- BaSrIrO₄ (I4mm, tetragonal), uniaxial strain ∥ [100]: -4.5%, transverse dimensions constant: DFT-PBE (remark: doubtful) strain energy E_s 17.56 meV/atom
- GeS, sheet, +1.5% biaxial strain in its plane: DFT-PBE strain energy E_s 2.435 meV/atom, average in-plane stress σ_2D (+ tensile, − compressive) 0.628 N/m